First-principles data

Formula & Case & Functional & Remark & Result \\
\hline
bare (111)-oriented rhodium surface & ordered monolayer of the thiol C11H24OS (R-SH → RS* + ½ H2, R = 11-hydroxyundecyl) & optB88-vdW on rev-vdW-DF2 geometries & not checked against measurements; a small difference, which magnifies errors & differential reaction energy per molecule from 4.02 to 4.60 molecules/nm² (negative = favorable) -2.5 eV; differential reaction energy per molecule from 4.60 to 5.36 molecules/nm² (negative = favorable) -2.2 eV \\
bare monoclinic ZrO2(001) substrate & ordered monolayer of the amine C12H27N (R-NH2 → RNH2*, R = dodecyl) & BEEF-vdW on rev-vdW-DF2 geometries & not checked against measurements; the surface may rebuild to a lower form; a small difference, which magnifies errors; at one density or more, includes a rearrangement of the surface & differential reaction energy per molecule from 2.48 to 3.73 molecules/nm² (negative = favorable) -1.7 eV \\